According to r2SCAN with the coupling to phonons, ScNi2Si in P6_3/mmc has an electronic specific heat coefficient γ calculated with r2SCAN of 6.37 mJ/(mol K²).